DFT results

## Ca$_{2}$AsH (Cmcm), bismuth atom occupying a calcium lattice site (12-fold site), 1 out of 16
MS0 results
remark: doubtful: it includes the strain energy of another functional's geometry
ΔE$_{sub}$: 3.08 eV

## Zr$_{4}$FeAg, (110) slab, ≈9-Å-thick layer
HSE results
remark: doubtful: this k-mesh is coarse for a metal
E$_{vac}$ − E$_{F}$: 3.18 eV

## HfTi$_{3}$C$_{2}$As$_{2}$ (P3m1), scandium atom occupying a titanium lattice site (site 1 of 3), 1 out of 12
HSE results
ΔE$_{sub}$: 0.28 eV

## zinc-blende beryllium selenide, germanium atom occupying a selenium lattice site, 1 out of 27
DFT-LDA results
net spin magnetization integrated over the cell: 2 μB
maximum atom-resolved spin moment: 0.276 μB